With HSE06, we obtain for oxygen interstitial defect in amorphous In-Ga-Zn oxide of metal composition In:Ga:Zn = 3:1:2 (site whose q = 0 relaxed structure is a peroxide, cation distances 1.93 Å (Zn) and 2.44 Å (In) for one O, 2.27, 2.31 and 2.32 Å (all In) for the other) (remark: a learned potential made the glass; not checked against measurements, and a related check on crystals missed; a single hole may be bound too weakly; one site in one model; includes a lasting rearrangement of the glass; a lower form of another sort isn't counted) an effective correlation energy U of -0.97 eV. With r²SCAN, we obtain for ZnO (P6_3mc) (WZ structure, constant hydrostatic P = 4 GPa, tension ∥ [2-1-10], other σ_ij relaxed, σ and ε referenced to the hydrostatic state at P) a strain enthalpy (at 15% tensile strain) of 72.1 meV/atom, a strain enthalpy (at 15.4% tensile strain) of 75.5 meV/atom, a strain enthalpy (at 15.8% tensile strain) of 78.9 meV/atom and a strain enthalpy (at 17.5% tensile strain) of 91.6 meV/atom. With PBEsol ΔSCF on r2SCAN geometries, we obtain for a pair made of magnesium substituting for gallium and sulfur substituting for arsenic in ZB GaAs (charge 0, atom: Mg with 1 S at 2.49 Å and 3 As at 2.55 Å, part of the defect) (remark: such values missed their lab check, which had only other elements; one k-point can split like atoms by about 0.3 eV; the frozen core may make Mg's shifts 10 to 20% too large) a core-level Mg 2p binding-energy shift (relative to Mg on Ga's site at charge -1) of 0.72 eV. Calculations on the band of the umbrella of SiH3 bonded to Si (2 modes per cell) at the reacting site after the step Si2H6(g) → SiH3* + SiH3* (at two neighbouring top atoms (bare Si and bare Si)) on otherwise H-covered Si(111) (1.2 nm² cell) with PBEsol (remark: not checked against measurements; the product may have lower forms) yield an infrared intensity (per cell, field normal to the surface) of 140 km/mol. Calculations on an O atom (bonded to 4 Zn at 1.89 to 1.97 Å) in amorphous Ga-Zn oxide (Ga:Zn = 1:2) (defect-free, quenched sample 6) with HSE06 on r2SCAN geometries (remark: such values missed their lab check; a learned potential made the glass) yield a quadrupole coupling C_Q of ¹⁷O of -1.83 MHz. Calculations on the reaction Si3H8* → SiH3SiH2* + SiH3* on Si-terminated PtSi(011) (axes b < a < c) precovered with 15.8 Si per nm² (surface cell area 1.58 nm²) with harmonic transition-state theory on rev-vdW-DF2 (remark: this method missed its lab check on clean surfaces' barriers; the surface itself rearranges; the layer rearranges into a lower form than its reference; the search may have missed a lower arrangement of the layer) yield a log10 of the backward rate constant in s⁻¹ (300 °C, per site at unit coverages) of -8.9. With r2SCAN + transition-state theory with a kT/h prefactor, we obtain for a Ge•(Si₂Ge) dangling bond near the relaxed Si0.5Ge0.5(001)/SiO2 boundary (1.4 Å into the Si0.5Ge0.5 from interface 1, total charge +1, reaction: Ge-H + H on an anion → bare Ge + H2) (remark: one path at one site in one model; the same calculation in HSE06 missed its lab check) a log10 of the zero-point-corrected reverse rate per second (at 125 °C) of 8.0 and a log10 of the zero-point-corrected reverse rate per second (at 400 °C) of 10.3. With HSE06-D3(BJ)//r2SCAN+rVV10, we obtain for the etch step (*Ge)3GeBr + HCl(g) → (*Ge)2GeBrCl + *GeH (HCl breaking the Ge-Ge back bond) on Ge(111), with one H on each top Ge atom (1.25 nm² cell) (remark: not checked against measurements) an adsorption energy before reaction (negative if bound) of -0.26 eV and a reaction energy (from the separated reactants to the product) of 0.61 eV. Calculations on a rearranged form of hydroxylated tetragonal SrTiO3(001), SrO-ended, with OH that bridge two Sr and lattice OH, after replacing 3.3 OH per nm² by F (1.21 nm² cell) with r2SCAN+rVV10 yield a highest occupied level of the slab's upper half (relative to vacuum) of -6.11 eV and a lowest unoccupied level of the slab's upper half (relative to vacuum) of -3.54 eV. With HSE06, we obtain for iridium substituting for zirconium in monoclinic ZrO2 (P2_1/c) (charge -2, spin 1/2, about C1 symmetry, nucleus: Zr with 7 O at 2.03 to 2.29 Å, 3.81 Å from the atom with the most spin) (remark: hardly checked against measurements for such a metal; this charge is never the stable one; the isotropic part is numerically unsure by about 3 MHz; the isotropic part lacks core polarization) a principal ⁹¹Zr hyperfine value (smallest in size) of 3.11 MHz, a principal ⁹¹Zr hyperfine value (middle in size) of 4.33 MHz and a principal ⁹¹Zr hyperfine value (largest in size) of 4.65 MHz. Calculations on Ni(553) (Fm-3m) (off-cut from (111), not reconstructed) with PBEsol (remark: not checked against measurements) yield a surface energy of 2.54 J/m². When Ni (Fm-3m) is measured, the mean surface energy is 1.82 J/m². Calculations on the band of the symmetric In-O stretch of OH bonded to In and Zr (mixed with the Zr-O stretch of OH bonded to In and Zr; antisymmetric Zn-O stretch of O bonded to two Zn and Zr; one mode per cell) at the reacting site after the step O-ZrCl3* + H2O → O-ZrCl2(OH)* + HCl (earlier: ZrCl4 binds at O-H and loses Cl as HCl) on InGaZnO4 (amorphous, surface OH: 6.9 nm⁻²) (cell area 1.2 nm²) with r2SCAN+rVV10 (remark: one small patch, and a learned potential made the glass; other bonds also changed, which the equation doesn't show; the product may have lower forms; less sure, as it couples to atoms that were held) yield a share of the named motion in the band of 51 %. Calculations on gaseous WH(CH3N(CH3)NH)Cp2 with ωB97X-D3(BJ) yield a dipole moment of 1.08 D. Calculations on a Zn atom (bonded to 4 O; 3.31 Å from the defect) at an O vacancy with one H 3.4 Å away (charge -1; as H on metal; the missing O was bonded to 1 Ga and 2 Zn; the metals nearest to the vacant site are Zn at 1.6 Å, Zn at 1.7 Å, Zn at 2.1 Å, Zn at 2.2 Å and Zn at 3.3 Å) in non-crystalline In–Ga–Zn oxide with [In]:[Ga]:[Zn] = 1:1:4 with r²SCAN (remark: such values missed their lab check; a learned potential made the glass; it may ionize in a larger cell; metals trap two of the electrons, and in HSE06 such forms are almost never as stable as charge +1; includes a lasting rearrangement of the glass) yield a quadrupole coupling C_Q of ⁶⁷Zn of 20.9 MHz and a field-gradient asymmetry η of 0.65. Calculations on the reaction SiClI2* → SiClI* + I* on Mo/Si-terminated tetragonal MoSi2(110) with RPBE//rev-vdW-DF2 (remark: not checked against measurements) yield a reaction energy (each species adsorbed separately) of 0.01 eV. Calculations on S on Si's site with added H near the interface of pseudomorphic Si0.75Ge0.25 on Si(001) (3.3 Å deep in Si0.75Ge0.25, measured from interface 1) with r²SCAN (remark: one site in one model; this method missed its lab check) yield a Si-H bond length (charge state +1) of 1.467 Å, a harmonic Si-H stretch wavenumber (charge state +1) of 2287 cm-1, an anharmonic Si-H stretch wavenumber (charge state +1) of 2205 cm-1, a harmonic Si-D stretch wavenumber (charge state +1) of 1645 cm-1 and an anharmonic Si-D stretch wavenumber (charge state +1) of 1603 cm-1.